Calculations on Hf2ZrCN2 (P3m1) with LDA (VWN) yield a density of states N(E) averaged over approximately E_F ± 0.2 eV of 0.278 states/eV per atom.

Calculations on Mg2Cd5STe6 (R3m) (-1.2% biaxial strain in the (0001) plane) with DFT-r2SCAN (remark: without LO-TO splitting) yield an ω_max(Γ) of 363 cm-1.